First-principles data

the (010) C2Cr3Mo2 surface in C2/m (outermost layer C2Cr3Mo2, subsurface C2Cr3Mo2) was studied in r2SCAN meta-GGA, where its scalar surface stress ½ Tr f (positive if tensile) equals 2.8 N/m.

Within r2SCAN meta-GGA, the (11-20) surface of Ba3Ru2O9 in R-3c (ending in Ba3O2 over O) is found to have a scalar surface stress ½ Tr f (positive if tensile) of 0.6 N/m.